formula & space group & theory & atomic volume [Å³ per atom] \\
\hline
Be$_{2}$CdS$_{2}$Se & Cmc2$_{1}$, No. 36 & DFT-PBEsol & 17.8 \\